Calculated properties

ScHfCu (P4/nmm) / rev-vdW-DF2 (remark: doubtful: it includes the strain energy of another functional's geometry) / E_form: -0.1 eV per atom
monoclinic MgCd3Hg3Te7 (#8) / r²SCAN / calculated largest gap near EF: 0.375 eV / calculated E_gap (HOMO-LUMO): 0.375 eV
triclinic BiO2 (#2), point defect Cr_Bi (6-fold site), 1-in-12 replacement / mBEEF / cell spin magnetic moment: 1 μ_B / maximum local spin moment: 1.174 μ_B
Sr3Si5 (P31m) / r2SCAN+SOC / near-Fermi-level density of states (DOS, window half-width ≈ 0.4 eV): 0.290 states/eV per atom
tetragonal MgYPd5P2 (#123) / HSE / calculated band gap: 0.0 eV
tetragonal Ni5ZnP (#123), point defect Te_P, 1-in-4 replacement / HSE (remark: doubtful: it includes the strain energy of another functional's geometry) / energy of substitution: 2.2 eV
(100)-oriented tetragonal LaCuRhGe2 surface (#119), film thickness 8.4 Å / GGA-PBEsol / γ_surf: 1.3 J m-2
(0001)-oriented trigonal Pu2TaRh9 surface (#164), film thickness 13.6 Å / LDA / γ_surf: 2.2 J m-2